Simulation summary

When Al2Ga3InN6 (space group P-4m2) is calculated with GGA-PBE, the a-axis length is 3.237 angstrom and the lattice parameter c is 13.76 angstrom. As measured, Si (Fd-3m) has a = 5.43 Å (diamond, 300 K). When c-Si is calculated with GGA-PBE, the a-axis length is 5.468 angstrom. We ran GGA-PBE on AlB4Sb5 (space group Cm) and found that its a-axis length is 6.635 angstrom, its cell length b is 3.831 angstrom and its lattice parameter c is 16.23 angstrom. When a zirconium-on-yttrium substitution in In2ScYN4 (space group R3m) (1/4 substitution) is calculated with GGA-PBEsol, the a-axis length is 3.295 angstrom, the lattice parameter c is 31.90 angstrom, the mean distance between the dopant and its 6 nearest neighbours is 2.273 angstrom and the atomic volume change ΔΩ/Ω0 is -1.172 %. We ran r²SCAN on a mercury-on-sodium substitution (site 3 of 3) in BiNa3O4 (space group P2/c) (1/12 substitution) and found that its a-axis length is 5.874 angstrom, its cell length b is 6.692 angstrom, its lattice parameter c is 5.742 angstrom, its mean distance between the dopant and its 6 nearest neighbours is 2.435 angstrom and its atomic volume change ΔΩ/Ω0 is 2.661 %. When a slab cut parallel to the (111) plane of CaF2 (approximately 13 Å thick) is calculated with GGA-PBE, the a-axis length is 3.900 angstrom, the average nearest-neighbor distance is 2.381 angstrom and the separation of the outermost nuclei along the surface normal is 11.19 angstrom. We ran GGA-PBEsol on Hg8S5Se3 (space group P3m1) and found that its a-axis length is 4.224 angstrom and its lattice parameter c is 27.66 angstrom. When an atomically thin sheet of CuBr2 is calculated with GGA-PBE, the a-axis length is 3.453 angstrom, the cell length b is 8.251 angstrom and the separation of the outermost nuclei along the surface normal is 3.002 angstrom.